First-principles data

Within TM, ordered Hf0.25Zr0.75Ge (space group Cm) (remark: doubtful: it includes the strain energy of another functional's geometry) is found to have an E_mix (ref. ZrGe and HfGe, both Cmcm) of 0.500 meV atom⁻¹.